Simulation summary

Q: What does ωB97X-D3(BJ) give for a ligand-exchange intermediate for ZrF4(g) + BCl3(g) → ZrClF3(g) + BCl2F(g) (singlet, with both the old and the new bonds)?
A: The S − ΣS(free reactants) at 298 K, 1 bar is -156.3 J/(mol K), the Zr–Cl bond length (additional bond between the reactants) is 2.69 Å, the Mayer bond order of the additional Zr–Cl bond between the two reactants is 0.44 and the Hirshfeld group charge Q of the atoms originating from the first reactant is -0.04 e.